Computed values

According to PET-OMAD-S (machine-learned potential), Cu<sub>2</sub>InGaO<sub>4</sub> (space group C2/m, #12) has a bulk modulus of 143 GPa. At the PET-OMAD-S (machine-learned potential) level, ScTiN (space group P-6m2, #187) shows a lowest optical phonon at the zone centre (negative if imaginary) of 76.35 cm⁻¹. At the r²SCAN50 level, stannite Ag<sub>2</sub>ZnSnTe<sub>4</sub> shows a theoretical band gap of 2.46 eV. According to DFT (LDA), Sn<sub>2</sub>Pb<sub>2</sub>SSe<sub>2</sub>Te (space group Pmm2, #25) (remark: doubtful: it includes the strain energy of another functional's geometry) has a formation energy of -0.39 eV per atom.